* O vacancy with 2 added H atoms near the amorphous HfO2/amorphous InGa3Zn2O8 interface, in the amorphous InGa3Zn2O8, 2.5 Å away from interface 1: TASK (remark: one site in one model; one charge is only metastable; includes a wider rearrangement of the stack; the same calculation in HSE06 missed its lab check) +2/+1 trap level above the valence band edge of amorphous InGa3Zn2O8 3.96 eV
* H interstitial near the amorphous Al2O3/amorphous InGa3Zn2O8 interface, d = 1.9 Å from interface 1 into a-Al2O3, bonding: 1 O (q = +1), 1 Ga (q = -1): HSE06 (remark: one site in one model; one charge is only metastable; its depth differs with its charge; this method missed its lab check) +1/-1 trap level above the valence band edge of amorphous InGa3Zn2O8 3.52 eV, E_CBM(a-InGa3Zn2O8) − ε(+1/-1) -0.66 eV, +1/-1 trap level above the valence band edge of amorphous Al2O3 3.23 eV, E_CBM(a-Al2O3) − ε(+1/-1) 2.21 eV